Compound & Symmetry & Case & Method & Remark & Result \\
\hline
rock-salt HfC & Fm-3m & - & TPSS & - & density of states within about 0.4 eV of the Fermi energy 0.150 states/eV per atom \\
tetragonal Au$_2$RhSc$_3$ & P4/mmm & neutral Sc vacancy (next to 4 Au, 4 Rh and 6 Sc), supercell size: 24 atoms & r2SCAN meta-GGA & - & mean outward relaxation of the nearest neighbours around the defect -0.030 angstrom; maximum host-atom displacement 0.447 angstrom \\
tetragonal CuHfSc & I4mm & neutral Cu vacancy, 27-atom supercell, referenced to the pure elements & r2SCAN+D3(BJ) & - & E$_{form}$ 1.1 eV \\
trigonal C$_2$Ge$_2$Sc$_3$Zr & P3m1 & Mg incorporated on the Sc sublattice (site 1 of 3), 1 of 12 replaced & r2SCAN meta-GGA & doubtful & substitution energy E$_{sub}$ 2.1 eV \\